## amorphous In-Zn-O with In:Zn = 5:1, O atom (bonded to 4 In at 2.12 to 2.31 Å), defect-free, quenched sample 7
r2SCAN results
remark: such values missed their lab check; a learned potential made the glass
¹⁷O quadrupole coupling constant (C_Q): 2.86 MHz
electric-field-gradient (EFG) asymmetry η: 0.44